## cyclo-CH$_2$CH$_2$CH$_2$CH$_2$CH$_2$_ads at the Mo(111) surface
rev-vdW-DF2 results
change in zero-point energy upon adsorption: -0.05 eV
net atoms-in-molecules (AIM) charge of the adsorbate: -0.10 e
ΔΦ upon adsorption (1 adsorbate per 1.2 nm²): -0.44 eV
highest harmonic vibrational frequency of the adsorbate: 3002 cm-1

## BH2OC(CH3)(CHC(CH3)(O)) adsorbed on Rh(211)
rev-vdW-DF2 results
remark: some starts fell apart, so it may be short-lived
change in zero-point energy upon adsorption: -0.21 eV
net atoms-in-molecules (AIM) charge of the adsorbate: -0.44 e
ΔΦ upon adsorption (1 adsorbate per 1.07 nm²): -0.44 eV
highest harmonic vibrational frequency of the adsorbate: 3023 cm-1

## CH$_3$I adsorbed on the W (110) facet
rev-vdW-DF2 results
change in zero-point energy upon adsorption: 0 eV
net atoms-in-molecules (AIM) charge of the adsorbate: -0.05 e
ΔΦ upon adsorption (1 adsorbate per 1.14 nm²): -0.78 eV
highest harmonic vibrational frequency of the adsorbate: 3104 cm-1

## SiI$_3$N(CH$_3$)$_2$ on Si-terminated tetragonal MoSi$_2$(112)
rev-vdW-DF2 results
change in zero-point energy upon adsorption: 0.03 eV
net atoms-in-molecules (AIM) charge of the adsorbate: -0.06 e
ΔΦ upon adsorption (1 adsorbate per 1.24 nm²): -0.61 eV
highest harmonic vibrational frequency of the adsorbate: 3034 cm-1

## I2(ads) on CoSi$_2$(111) with Si termination
rev-vdW-DF2 results
remark: some starts fell apart, so it may be short-lived
change in zero-point energy upon adsorption: 0.01 eV
net atoms-in-molecules (AIM) charge of the adsorbate: -0.36 e
ΔΦ upon adsorption (1 adsorbate per 1.12 nm²): 0.77 eV
highest harmonic vibrational frequency of the adsorbate: 120 cm-1

## EtCpH adsorbed on Ni-terminated δ-Ni2Si(100) (axes b < a < c), EtCpH: 1-ethylcyclopentadiene
rev-vdW-DF2 results
change in zero-point energy upon adsorption: 0.02 eV
net atoms-in-molecules (AIM) charge of the adsorbate: -0.19 e
ΔΦ upon adsorption (1 adsorbate per 1.05 nm²): -0.75 eV
highest harmonic vibrational frequency of the adsorbate: 3091 cm-1

## CH$_3$CHCH$_2$ on the Al-terminated (001) surface of θ-phase CuAl$_2$
rev-vdW-DF2 results
change in zero-point energy upon adsorption: 0.01 eV
net atoms-in-molecules (AIM) charge of the adsorbate: -1.36 e
ΔΦ upon adsorption (1 adsorbate per 1.46 nm²): -0.01 eV
highest harmonic vibrational frequency of the adsorbate: 2976 cm-1

## MoF$_5$(ads) on Mo$_3$Si(110) with Si termination
rev-vdW-DF2 results
remark: some starts fell apart, so it may be short-lived
change in zero-point energy upon adsorption: 0.03 eV
net atoms-in-molecules (AIM) charge of the adsorbate: -2.17 e
ΔΦ upon adsorption (1 adsorbate per 1.35 nm²): 0.81 eV
highest harmonic vibrational frequency of the adsorbate: 615 cm-1

## CH$_3$I(ads) on TaSi$_2$(10$\bar{1}$2) with Si termination
rev-vdW-DF2 results
change in zero-point energy upon adsorption: 0.01 eV
net atoms-in-molecules (AIM) charge of the adsorbate: 0.01 e
ΔΦ upon adsorption (1 adsorbate per 1.53 nm²): -0.55 eV
highest harmonic vibrational frequency of the adsorbate: 3101 cm-1

## cyclo[C(CH(CH$_3$)$_2$)CH$_2$CH$_2$C(CH$_3$)CHCH] adsorbate on the (0001) surface of ruthenium
rev-vdW-DF2 results
change in zero-point energy upon adsorption: -0.12 eV
net atoms-in-molecules (AIM) charge of the adsorbate: -0.29 e
ΔΦ upon adsorption (1 adsorbate per 1.59 nm²): -1.05 eV
highest harmonic vibrational frequency of the adsorbate: 3017 cm-1

## BCl3 adsorbed on Cu(111)
rev-vdW-DF2 results
change in zero-point energy upon adsorption: -0.02 eV
net atoms-in-molecules (AIM) charge of the adsorbate: -0.53 e
ΔΦ upon adsorption (1 adsorbate per 0.9 nm²): 0.03 eV
highest harmonic vibrational frequency of the adsorbate: 628 cm-1

## Ti(CH3)2Cp2 adsorbed on Si-terminated C54-TiSi2(111)
rev-vdW-DF2 results
change in zero-point energy upon adsorption: 0 eV
net atoms-in-molecules (AIM) charge of the adsorbate: -0.02 e
ΔΦ upon adsorption (1 adsorbate per 1.82 nm²): -0.36 eV
highest harmonic vibrational frequency of the adsorbate: 3161 cm-1

## CH3C(CH2)OH adsorbed on Ni(111)
rev-vdW-DF2 results
change in zero-point energy upon adsorption: -0.04 eV
net atoms-in-molecules (AIM) charge of the adsorbate: -0.13 e
ΔΦ upon adsorption (1 adsorbate per 0.85 nm²): -0.70 eV
highest harmonic vibrational frequency of the adsorbate: 3353 cm-1

## PF$_3$* on Al/Ir-terminated IrAl(110)
rev-vdW-DF2 results
change in zero-point energy upon adsorption: 0.06 eV
net atoms-in-molecules (AIM) charge of the adsorbate: 0.03 e
ΔΦ upon adsorption (1 adsorbate per 1.02 nm²): 0.04 eV
highest harmonic vibrational frequency of the adsorbate: 833 cm-1

## CH$_3$CH(CH$_3$)CH$_3$* on Al/Co-terminated CoAl(110)
rev-vdW-DF2 results
change in zero-point energy upon adsorption: -0.03 eV
net atoms-in-molecules (AIM) charge of the adsorbate: -0.04 e
ΔΦ upon adsorption (1 adsorbate per 0.91 nm²): -0.45 eV
highest harmonic vibrational frequency of the adsorbate: 2987 cm-1

## CH3CCH adsorbed on Si-terminated MnP-type RhSi(011) (axes b < a < c)
rev-vdW-DF2 results
change in zero-point energy upon adsorption: 0.09 eV
net atoms-in-molecules (AIM) charge of the adsorbate: -1.33 e
ΔΦ upon adsorption (1 adsorbate per 1.58 nm²): -0.15 eV
highest harmonic vibrational frequency of the adsorbate: 2996 cm-1

## Al(C2H5)2(dmap) adsorbed on Al/Ni-terminated NiAl(110), dmap: 1-dimethylamino-2-propoxide
rev-vdW-DF2 results
change in zero-point energy upon adsorption: 0 eV
net atoms-in-molecules (AIM) charge of the adsorbate: -0.35 e
ΔΦ upon adsorption (1 adsorbate per 1.64 nm²): -0.80 eV
highest harmonic vibrational frequency of the adsorbate: 3059 cm-1

## AlCpCl2 adsorbed on Al/Sc-terminated Al3Sc(111)
rev-vdW-DF2 results
remark: some starts fell apart, so it may be short-lived
change in zero-point energy upon adsorption: -0.04 eV
net atoms-in-molecules (AIM) charge of the adsorbate: -1.06 e
ΔΦ upon adsorption (1 adsorbate per 1.16 nm²): -0.03 eV
highest harmonic vibrational frequency of the adsorbate: 3131 cm-1

## N(CH$_3$)$_3$(ads) on Al$_3$Ti(110) with Al termination
rev-vdW-DF2 results
change in zero-point energy upon adsorption: 0.07 eV
net atoms-in-molecules (AIM) charge of the adsorbate: -0.11 e
ΔΦ upon adsorption (1 adsorbate per 1.4 nm²): -0.81 eV
highest harmonic vibrational frequency of the adsorbate: 3025 cm-1

## cyclo-C(CH$_3$)CH$_2$CH$_2$CH$_2$CH_ads at the Ir(111) surface
rev-vdW-DF2 results
change in zero-point energy upon adsorption: -0.03 eV
net atoms-in-molecules (AIM) charge of the adsorbate: -0.06 e
ΔΦ upon adsorption (1 adsorbate per 1.03 nm²): -0.95 eV
highest harmonic vibrational frequency of the adsorbate: 2985 cm-1

## C$_2$H$_6$/PtSi(011), Si-terminated, axes b < a < c
rev-vdW-DF2 results
change in zero-point energy upon adsorption: 0.01 eV
net atoms-in-molecules (AIM) charge of the adsorbate: -0.04 e
ΔΦ upon adsorption (1 adsorbate per 1.58 nm²): -0.05 eV
highest harmonic vibrational frequency of the adsorbate: 3004 cm-1

## CH$_3$I adsorption on Ru/Si-terminated CsCl-type RuSi(110)
rev-vdW-DF2 results
change in zero-point energy upon adsorption: 0.02 eV
net atoms-in-molecules (AIM) charge of the adsorbate: 0.15 e
ΔΦ upon adsorption (1 adsorbate per 0.97 nm²): -0.91 eV
highest harmonic vibrational frequency of the adsorbate: 3101 cm-1

## AlClF$_2$(ads) on RuAl(100) with Al termination
rev-vdW-DF2 results
change in zero-point energy upon adsorption: 0.03 eV
net atoms-in-molecules (AIM) charge of the adsorbate: -0.49 e
ΔΦ upon adsorption (1 adsorbate per 1.07 nm²): 0.77 eV
highest harmonic vibrational frequency of the adsorbate: 543 cm-1

## CO(ads) on Al$_3$Ta(110) with Al termination
rev-vdW-DF2 results
change in zero-point energy upon adsorption: 0.06 eV
net atoms-in-molecules (AIM) charge of the adsorbate: -0.73 e
ΔΦ upon adsorption (1 adsorbate per 1.4 nm²): 0.20 eV
highest harmonic vibrational frequency of the adsorbate: 1808 cm-1